According to r2SCAN meta-GGA, MgZnCd2Te2Se2 in Cm, #8 has a directional harmonic mean hole mass ⟨1/m_h*⟩⁻¹ of 0.297 m0, a highest phonon frequency at q = 0 for the cell used in the calculation of 294.5 1/cm and an energy of mixing ΔE_mix (reference states: MgZnCd2Te4 and MgZnCd2Se4, both in space group Cm) of 29.88 meV/atom.
At the r2SCAN meta-GGA level, Mg2Zn2SO3 in Cm, #8 shows an ε_∞ (isotropic average) of 3.986 and an isotropically averaged refractive index n(λ → ∞) of 1.996.
At the PBEsol+DMFT level, MnPtO3 in R-3 shows a max. long-lived d moment (PM state) of 4.792 Bohr magnetons and a max. d-shell μ_inst of 4.814 Bohr magnetons.
At the HSE06 hybrid DFT level, CsKPdI3Cl in Pm, #6 shows a mean nearest-neighbour distance of Cl of 2.371 Å and a mean nearest-neighbour distance of I of 2.617 Å.